Task: estimate the DD-RSH-CAM result for a N monovacancy (V_N) in SrSi6N8 [Imm2] (site 4c at 0.21 0 0.56) (remark: further charges may be stable).
Answer: transition level ε(-/2-) measured from the VBM 4.88 eV, transition level ε(-/2-) measured down from the CBM 0.51 eV, transition level ε(2-/3-) measured from the VBM 5.07 eV and transition level ε(2-/3-) measured down from the CBM 0.32 eV